Task: estimate the rev-vdW-DF2//r2SCAN+rVV10 result for the ligand transfer F* + SiCl4 → Cl* + SiFCl3, which hands Cl to a top Al atom (originally bonded to 3 O and 3 F; already with 2 Cl in place of as many F) on fluorinated α-Al2O3(0001), with 15.3 F per nm² (1.37 nm² cell) (remark: not checked against measurements; a surface atom is also pulled from its site; the product has a lower form).
Answer: reaction energy at infinite separation of both reactants and products 1.68 eV and desorption energy of the gaseous reaction product 0.56 eV

Task: estimate the rev-vdW-DF2 result for the reaction AlHCl* → AlH* + Cl* on Al-terminated D023-ZrAl3(110) (remark: this method puts whole depositions too far uphill).
Answer: reaction energy with each species adsorbed separately -0.02 eV

Q: What does RPBE//rev-vdW-DF2 give for the decomposition of chemisorbed or physisorbed HCO to surface-bound CO and H on Hf/N-terminated HfN(100) (remark: not checked against measurements)?
A: The reaction energy with each species adsorbed separately is 0.10 eV.

Q: What does RPBE//rev-vdW-DF2 give for splitting of CCCHCHCC* into CHCHCC* + C2* on the mixed silicon/titanium-terminated Ti5Si3(0001) surface (remark: not checked against measurements; the program warned about an electronic state; an adsorbed atom has sunk below the surface)?
A: The reaction energy with each species adsorbed separately is -1.63 eV.

Task: estimate the optB88-vdW//rev-vdW-DF2 result for H2O* → OH* + H* on Mo(110), 1.1 C6H5CH3 per nm² precoverage (1.75 nm² cell) (remark: not checked against measurements).
Answer: reaction energy with each species adsorbed separately -1.44 eV

Q: What does rev-vdW-DF2 give for SiF4* → SiF3* + F* on Si-terminated ZrSi2(021) (c < a < b) (remark: not checked against measurements)?
A: The reaction energy with each species adsorbed separately is -0.84 eV.

Q: What does r2SCAN+rVV10//rev-vdW-DF2 give for the breakup of adsorbed acac into adsorbed CH3CCHC(CH3)O and adsorbed O on the Al-terminated Ni2Al3(10-11) facet (acac: acetylacetonate) (remark: not checked against measurements)?
A: The reaction energy with each species adsorbed separately is -1.29 eV.

Task: estimate the RPBE//rev-vdW-DF2 result for the splitting of SiClCH3* into CH3* and SiCl* on the (010) face of NiSi terminated by nickel and silicon (b the shortest axis, c the longest) (remark: not checked against measurements).
Answer: reaction energy with each species adsorbed separately -0.30 eV

Q: What does PBE0-D3(BJ) on r2SCAN+rVV10 geometries give for the reaction Si-N + HCl → Si-Cl + H-N of one molecule with one Si-N bond in amorphous Si2N2O (at one 1.87 Å bond picked for a low product, with the attacked Si bonded to 1 O and 3 N, and the leaving N to 3 Si at angles of 89° and 153° to the bond) (remark: the same calculation in r2SCAN+rVV10 missed its lab check on reaction energies; a learned potential made the glass)?
A: The reaction energy relative to the gas-phase molecule and the pristine glass (negative = exothermic) is -1.46 eV.

Task: estimate the r2SCAN+rVV10//rev-vdW-DF2 result for the step from cyclo[C(CH)CCCHCH(O)]* and O* (initial state) to cyclo[C(CH)CCCCH(O)]* and OH* (final state) on the Ir(100) facet (remark: not checked against measurements).
Answer: reaction energy with each species adsorbed separately 0.27 eV

Q: What does PBE0-D3(BJ) on r2SCAN+rVV10 geometries give for the reaction Si-H + HBr → Si-Br + H2 of one molecule with one Si-H bond in hydrogenated amorphous silicon carbide (SiC:H) with 42% H (modelled as Si40C44H60) (mean over 3 typical bonds) (remark: the same calculation in r2SCAN+rVV10 missed its lab check on reaction energies; the glass is a bond-switching model; at some sites it includes a lasting rearrangement of the glass)?
A: The overall reaction energy from the separated molecule and glass to the reacted glass and gaseous by-product (negative if exothermic) is -0.25 eV.

Q: What does optB88-vdW//rev-vdW-DF2 give for the reaction Al(iPr-amd)I* → AlI* + iPr-amd* on Al/Cu-terminated η2-CuAl(001) (axes b < c < a) (iPr-amd: N,N'-diisopropylacetamidinate) (remark: this method puts whole depositions too far uphill)?
A: The reaction energy with each species adsorbed separately is 0.24 eV.

Q: What does r2SCAN+rVV10//rev-vdW-DF2 give for the elementary step Rh(acac)2* + O* → Rh(acac)* + CH3C(O)2CHC(CH3)O* (acac = acetylacetonate) on Rh(100) (acac: acetylacetonate) (remark: this method puts whole depositions too far uphill)?
A: The reaction energy with each species adsorbed separately is 0.48 eV.

Task: estimate the rev-vdW-DF2 result for the reaction Co(acac)3* + H* → Co(acac)2* + Hacac* on Co/Si-terminated CoSi2(110) (Hacac: acetylacetone (enol), acac: acetylacetonate) (remark: this method puts whole depositions too far uphill).
Answer: reaction energy with each species adsorbed separately -1.74 eV

Task: estimate the rev-vdW-DF2//r2SCAN+rVV10 result for the ligand transfer F* + Ga(NMe2)3 → NMe2* + GaF(NMe2)2, which hands NMe2 to a top In atom (originally bonded to 6 F) on InF3(01-12) (1.17 nm² cell) (remark: not checked against measurements; a structure isn't fully relaxed; its electronic state is in doubt; the product has a lower form).
Answer: reaction energy at infinite separation of both reactants and products 0.78 eV and desorption energy of the gaseous reaction product 2.79 eV

Task: estimate the r2SCAN+rVV10 result for the reaction AsH2* + H* → AsH* + H2(g) (elimination from an adsorbed fragment; the group's H leaves with the other site's H) at two bonded surface atoms (Ga-AsH2 and P-H) on otherwise clean GaP(110) (1.25 nm² cell) (remark: not checked against measurements).
Answer: reaction energy to the separated products 0.77 eV, reaction energy to the adsorbed products, before desorption 0.72 eV and ΔE for desorption of the volatile product 0.05 eV

Q: What does r2SCAN+rVV10//rev-vdW-DF2 give for Pt(C2H5)F5* dissociation into PtF5* and C2H5* on Pt(111) (remark: this method puts whole depositions too far uphill)?
A: The reaction energy with each species adsorbed separately is 0.08 eV.

Task: estimate the RPBE//rev-vdW-DF2 result for Si3H8* → SiH3SiHSiH3* + H* on tetragonal MoSi2(112), Si-terminated, 2.4 (CH3)3CN nm⁻² precoverage (1.65 nm² cell) (remark: not checked against measurements; the layer rearranges into a higher form than its reference, and a lower one may exist).
Answer: reaction energy with each species adsorbed separately -0.01 eV

Task: estimate the r2SCAN+rVV10//rev-vdW-DF2 result for NiCl2* decomposition to NiCl* + Cl* over Al/Ni-terminated NiAl(110) with 22.4 atoms/nm² of predeposited nickel (0.94 nm² cell) (remark: this method puts whole depositions too far uphill; the surface itself rearranges; may include the slab's own magnetism; the layer rearranges into a higher form than its reference, and a lower one may exist; an adsorbed state may be short-lived; the layer rearranges into a lower form than its reference).
Answer: reaction energy with each species adsorbed separately -0.11 eV

Q: What does RPBE//rev-vdW-DF2 give for N2H4* → NH2NH* + H* on Ru(0001) precovered with 11.8 F/nm² (1.02 nm² cell) (remark: not checked against measurements)?
A: The reaction energy with each species adsorbed separately is 1.17 eV.

Task: estimate the rev-vdW-DF2 on r2SCAN+rVV10 geometries result for the reaction Se-Se + H2 → Se-H + H-Se of one molecule with one Se-Se bond in non-crystalline GeSe2 (at one 2.34 Å bond picked as typical, with the attacked Se bonded to 1 Se and 1 Ge, and the leaving Se to 1 Se and 1 Ge at an angle of 102° to the bond) (remark: the same calculation in r2SCAN+rVV10 missed its lab check on reaction energies; a learned potential made the glass).
Answer: reaction energy relative to the gas-phase molecule and the pristine glass (negative = exothermic) 0.34 eV

Task: estimate the rev-vdW-DF2 result for the reaction AlH(iPr-amd)* → AlH* + iPr-amd* on Co(0001) (iPr-amd: N,N'-diisopropylacetamidinate) (remark: this method puts whole depositions too far uphill).
Answer: reaction energy with each species adsorbed separately 0.00 eV

Task: estimate the rev-vdW-DF2//r2SCAN+rVV10 result for the reaction SiHCl* → SiCl* + H* (decomposition of an adsorbed fragment; the group's H moves to a surface Si atom that is two bonds from its site) bridging the two atoms of one dimer (Si and Si) on otherwise clean Si0.5Ge0.5(001)-2×1, strained to the lattice of Si (−2.0%) (2.36 nm² cell) (remark: not checked against measurements; one random arrangement of the alloy).
Answer: reaction energy 0.02 eV

Q: What does rev-vdW-DF2 give for Ni(tmeda)Cl2(ads) + Zn(ads) → Ni(tmeda)Cl(ads) + ZnCl(ads) on Ni(111) (tmeda: tetramethylethylenediamine) (remark: this method puts whole depositions too far uphill)?
A: The reaction energy with each species adsorbed separately is -0.89 eV.